orthorhombic MgLa2Co2 (space group Cmmm), uniaxial [001] strain of +1.2%; PBEsol; unit-cell edge length a: 3.933 Å; cell length b: 14.24 Å; c: 4.087 Å; mass per unit volume: 6.093 g/cm^3; mean NN distance: 2.672 Å; shortest center-to-vertex distance in the Mg coordination polyhedron: 3.034 Å
rhombohedral CoAgAl6 (space group R-3); r2SCAN; lowest optical phonon frequency at Γ (imaginary shown as negative): -96.04 cm-1
tetragonal Ta3Mo5 (space group P4/mmm); r2SCAN; electronic DOS in a window of about ±0.2 eV centered on the Fermi energy: 0.475 states/eV per atom
monoclinic In5Br4I (space group C2/m), [001], [010] shear strain component = +1.2%; WC (remark: doubtful); electron effective mass: 0.23 m0
rhombohedral Hf3VO8 (space group R-3m); PET-OMat-S (machine-learned potential); volume: 10.5 Å³/atom
orthorhombic MnRu5Co6 (space group Cmmm); PET-OMat-S (machine-learned potential); shear modulus (VRH average): 124.5 GPa; aggregate Young's modulus Y (VRH): 300.2 GPa; Poisson's ratio (Hill): 0.206; longitudinal wave speed cL in a polycrystal: 5.655 km s⁻¹; isotropic aggregate VS: 3.442 km s⁻¹; Debye temperature derived from elastic moduli: 494.0 K
tetragonal TiGeO4 (space group I-4m2); G0W0+BSE; exciton binding energy (lowest direct state): 0.550 eV; lowest bright exciton energy: 4.052 eV; refractive index at 589 nm including excitonic effects: 2.211
tetragonal MnRh2Sb (space group I4/mmm); PBEsol; atomic orbital magnetic moment (most magnetic element): 0.036 Bohr magnetons; Poisson's ratio (Hill): 0.330; longitudinal wave speed cL in a polycrystal: 5.303 km s⁻¹; isotropic aggregate VS: 2.672 km s⁻¹; Debye temperature derived from elastic moduli: 362.8 K